{"compound": "gaseous SnMe3(SiMe3)", "system": "name: trimethyl(trimethylsilyl)tin", "method": "binary-encounter-Bethe (BEB) theory on G0W0 levels//ωB97X-D3(BJ)", "remark": "this method missed its lab check", "total electron ionization (EI) cross-section maximum [Å²]": 28.0}
{"compound": "monoclinic hafnium(IV) oxide", "space_group": "No. 14", "system": "tungsten incorporated on the hafnium sublattice next to a hafnium vacancy defect, charge -3, spin 1/2, about C1 symmetry, nucleus: O with 1 W at 1.96 Å and 2 Hf at 2.09 to 2.15 Å, 1.96 Å from the atom with the most spin", "method": "DD-PBE0 on HSE06 geometries", "a_iso(¹⁷O) [MHz]": 0.01, "anisotropic ¹⁷O hyperfine coupling constant b (A∥ = a + 2b) [MHz]": -5.70, "¹⁷O quadrupole coupling constant [MHz]": -2.92, "∫(ρ↑ − ρ↓) dV over the atom's Voronoi cell [electrons]": 0.045}
{"compound": "cubic diamond (carbon)", "system": "substitutional cobalt dopant, spin magnetic moments of 1 and 2 μB in charge states 0 and -1, respectively", "method": "HISS", "configuration coordinate displacement ΔQ for the 0/-1 transition [amu^½ Å]": 0.86, "largest atom displacement on changing charge state, 0/-1 [Å]": 0.09}
{"compound": "wurtzite aluminium nitride", "space_group": "No. 186", "system": "beryllium incorporated on the aluminum sublattice next to sulfur incorporated on the nitrogen sublattice, net charge +1, electron spin 1/2, roughly Cs local symmetry", "method": "r2SCAN on HSE06 geometries", "total spin population on the Al atoms [electrons]": 0.01, "total spin population on the Be atoms [electrons]": 0.01, "total spin population on the N atoms [electrons]": 0.95, "total spin population on the S atoms [electrons]": 0.04}
{"compound": "polar orthorhombic (Pca21) HfO2 with uncompensated vacancies on 3.12% of the O sites", "system": "(111) film at +2% biaxial strain, Hf32O62 cell, uniform polarization reversal through the tetragonal structure", "method": "r²SCAN", "remark": "not checked against measurements; the tetragonal structure is distorted", "relative energy of the reversed state (initial state = 0, dopants not redistributed) [meV per formula unit]": 2.5, "P_s along c (ΔP/2) [μC/cm2]": 47.6}
{"compound": "gaseous Hf(NMe2)3(OAc)⁻", "system": "doublet, anion of: (acetato)tris(dimethylamido)hafnium", "method": "ωB97X-D3(BJ)", "remark": "the ion is at best metastable", "maximum N-Hf-O angle [°]": 151, "θ(O–Hf–O) [°]": 65}
{"compound": "organosilicate glass (SiCOH) with one methyl group to each Si (modelled as Si22C22O33H66)", "system": "reaction Si-O + CH3OH → Si-OCH3 + H-O of one molecule with one Si-O bond, at one 1.64 Å bond picked for a low transition state, with the attacked Si bonded to 3 O and 1 C, and the leaving O to 2 Si at an angle of 127° to the bond", "method": "r2SCAN+rVV10", "remark": "not checked against measurements; the glass is a bond-switching model", "relative energy ΔE of the reactant complex (free gas + empty glass = 0) [eV]": -0.58}
{"compound": "wolfram", "space_group": "No. 229", "system": "randomly placed Ta atoms on W sites, concentration of 12.0 per 100 host sites", "method": "PBEsol", "DOS at E_F [states/(eV atom)]": 0.37}